First-principles data

r²SCAN predicts that ZrRh2Cu (P4/mmm) has a phonon-limited resistivity at 300 K along the best direction in r2SCAN of 16.95 μΩ cm, a ratio of the highest to the lowest resistivity by direction in r2SCAN of 1.47, a phonon-limited resistivity at 77 K by Ziman's formula in r2SCAN of 2.99 μΩ cm, a rise of the phonon-limited resistivity with temperature at 300 K in r2SCAN of 0.359 % per K, a Drude lifetime of the electrons at 300 K in r2SCAN of 13.2 fs and a plasma energy in r2SCAN of 4.41 eV.